Calculated properties

Ba3Mg2Cu2P4 (P-3m1) by r2SCAN shifted to the HSE06 gap => calculated energy difference ΔE (absorption onset minus band gap) 0.92 eV, photon energy at which the direct absorption coefficient reaches 10 μm⁻¹ 2.08 eV, optical absorption coefficient for vertical transitions at a wavelength of 589 nm 11 per μm, η_max of an ideal 0.5 μm thick solar cell (direct transitions only) 10.1 %
rhombohedral Sr3Bi2Se6 (R-3m) by r2SCAN+rVV10 shifted to the HSE06 gap => calculated energy difference ΔE (absorption onset minus band gap) 0.63 eV, photon energy at which the direct absorption coefficient reaches 10 μm⁻¹ 2.36 eV, optical absorption coefficient for vertical transitions at a wavelength of 589 nm 2.4 per μm, η_max of an ideal 0.5 μm thick solar cell (direct transitions only) 19.7 %
monoclinic Rb2SrV3F12 (C2/m) by r2SCAN+U shifted to the HSE06 gap => calculated energy difference ΔE (absorption onset minus band gap) 0.00 eV, photon energy at which the direct absorption coefficient reaches 10 μm⁻¹ 1.09 eV, optical absorption coefficient for vertical transitions at a wavelength of 589 nm 0.00 per μm, η_max of an ideal 0.5 μm thick solar cell (direct transitions only) 14.1 %
monoclinic RbKFe2S4 (C2) by r2SCAN+rVV10 shifted to the HSE06 gap => calculated energy difference ΔE (absorption onset minus band gap) 0.18 eV, photon energy at which the direct absorption coefficient reaches 10 μm⁻¹ 3.00 eV, optical absorption coefficient for vertical transitions at a wavelength of 589 nm 0.00 per μm, η_max of an ideal 0.5 μm thick solar cell (direct transitions only) 9.1 %